amorphous In-Zn-O with In:Zn = 2:1, O atom (bonded to 2 In and 2 Zn; 2.90 Å from the defect) at an O vacancy holding two H (charge 0; as two H on metals; the missing O was bonded to 2 In and 2 Zn; nearest metals Zn at 2.1 Å, In at 2.3 Å, In at 2.5 Å, In at 3.0 Å and Zn at 3.3 Å); LAK on r2SCAN geometries (remark: such values missed their lab check; a learned potential made the glass; includes a lasting rearrangement of the glass; the sign means little, as η is near 1); C_Q (e²qQ/h) of ¹⁷O: 1.40 MHz
baddeleyite (zirconia), nearest-neighbor H_i–Ta_Zr pair, charge +1, spin 1/2, about C1 symmetry, nucleus: O with 1 H at 1.92 Å, 1 Ta at 2.06 Å and 2 Zr at 2.10 to 2.17 Å, 2.06 Å from the atom with the most spin; PBEsol on HSE06 geometries (remark: this charge is never the stable one); ¹⁷O A_iso: 4.06 MHz; anisotropic part b of the ¹⁷O hyperfine interaction (A∥ = a_iso + 2b): -2.20 MHz; CQ(¹⁷O): -1.57 MHz; site spin magnetisation (Voronoi-cell integration): 0.034 electrons
adsorbed SiH3 on NiSi(111) (mixed Ni/Si termination, PF3 precoverage 2.6 nm⁻²), simulation cell of 1.16 nm² in the surface plane; rev-vdW-DF2 (remark: this method missed its lab check on clean surfaces); formation energy relative to SiH4(g) and H2(g): -0.90 eV; ΔE_ads relative to the clean surface (positive = weaker adsorption): -0.03 eV
H-passivated Si(100)-2×1 (one H on every dimer atom) after H-to-I exchange at an areal density of 1.7 nm⁻², recoil ejection of I from the surface, outermost I coordinated to 1 Si of the surface, one run after a 4.348 eV kick straight out along the normal, lateral cell area 1.18 nm², 0 K; r2SCAN molecular dynamics; local magnetic moment in the atomic spheres of the I at 20.59 fs: 0.00 Bohr magnetons; local magnetic moment in the atomic spheres of the I at 42.59 fs: 0.00 Bohr magnetons; local magnetic moment in the atomic spheres of the I at 71.19 fs: 0.00 Bohr magnetons; local magnetic moment in the atomic spheres of the I at 104.19 fs: 0.00 Bohr magnetons; local magnetic moment in the atomic spheres of the I at 150.39 fs: 0.39 Bohr magnetons
wurtzite AlN with Ti on 2.08% of the cation sites and C on 2.08% of the anion sites, zero stress, single Al47TiCN47 SQS, homogeneous polarization switching via the nonpolar h-BN-like phase; HSE06 on r2SCAN+rVV10 geometries; calculated energy band gap (at the transition state): 3.53 eV
reaction SiH2I2* → SiH2I* + I* on Si-terminated PtSi(011) (axes b < a < c) precovered with 4.4 PF3 per nm², simulation cell of 1.58 nm² in the surface plane; harmonic transition-state theory on r2SCAN+rVV10//rev-vdW-DF2 (remark: the same calculation in rev-vdW-DF2 missed its lab check on clean surfaces' barriers; the layer has a lower arrangement that the search missed; the surface itself rearranges; the layer rearranges into a higher form than its reference, and a lower one may exist; the search may have missed a lower arrangement of the layer); log10 kf(200 °C) in s⁻¹: 5.8; log10 kf(300 °C) in s⁻¹: 7.0; log10 kf(400 °C) in s⁻¹: 7.8
cubic gallium antimonide (GaSb) [No. 216], H interstitial at the Ga-core 90° Shockley partial dislocation, Burgers vector 1/6⟨112⟩, line along ⟨110⟩, glide plane (111), core structure: glide set, with the double-period reconstruction, one defect per 17.3 Å of line; HSE06 on r2SCAN geometries (remark: the same calculation in r2SCAN missed its lab check in Si; includes the potential of a charged line, which depends on the cell; an electronic state is unsure); defect–dislocation binding energy at EF = EV + 0.1 eV, positive for attraction: 1.31 eV; defect–dislocation binding energy at EF = EV + 0.68 eV, positive for attraction: 0.93 eV
cubic tantalum (Ta) [No. 229], Zn_Ta at the 1/2⟨111⟩ edge dislocation, b = 1/2⟨111⟩, line direction ⟨112⟩, slip plane (110), defect spacing of 8.0 Å along the line; GGA-PBEsol; Zn nearest-neighbour distance at the dislocation core: 2.57 Å; Loewdin partial charge of the zinc atom at the dislocation core: 1.14 e; distance of the lowest-energy site from the dislocation core centre: 0.8 Å; excess Voronoi volume of its most stable site in the clean dislocation core: -2.7 %